Simulation summary

crystal & space group & method & volume [Å³/atom] \\
\hline
orthorhombic Zr2IClBr4 & #38 & rev-vdW-DF2 & 31.3 \\